intermetallic La2IrZn (space group #38) | r2SCAN meta-GGA | states at Fermi level with spin-orbit coupling: 0.75 per eV per atom | cohesive energy with spin-orbit coupling: 4.45 eV/atom
Au8SnSb6 (space group P-1) | r2SCAN meta-GGA | states at Fermi level with spin-orbit coupling: 0.31 per eV per atom